| compound | system | theory | theoretical energy band gap (at the transition state) [eV] |
|---|---|---|---|
| Be,O-codoped wurtzite Al$_{0.75}$Sc$_{0.25}$N with 8.33% of the cation sites occupied by Be and 8.33% of the anion sites by O | 0 GPa, one Al$_{32}$Sc$_{12}$Be$_4$N$_{44}$O$_4$ quasirandom supercell, lowest of the unconstrained ferroelectric switching paths found, 48 formula units | HSE06 on r2SCAN+rVV10 geometries | 4.13 |